Formula  Symmetry  Theory  Onset of direct absorption at 1 per μm [eV]  Computed onset above band gap [eV]  Onset of direct absorption at 10 per μm [eV]  Direct absorption at 589 nm [per μm]  Efficiency of an ideal solar cell 0.5 μm thick by direct absorption [%]
orthorhombic RbBeAsO4  No. 33  r2SCAN shifted to the HSE06 gap  6.86  0.84  7.29  0.00  0.0